{"formula": "bare Rh(111)", "case": "surface Rh atom (bonded to H and 9 Rh; level with the adsorbate-free surface's top heavy atom; one of 2 alike) beside the adsorbed product of the step NMe2* → MeN=CH2* + H* (earlier: NMe2 is adsorbed alone), coverage 1.01 per nm²", "xc": "r²SCAN+rVV10", "remark": "the product may have lower forms", "bond distance R(Rh–H) [Å]": 1.86, "shortest Rh–Rh bond length [Å]": 2.63, "longest Rh–Rh bond length [Å]": 2.74}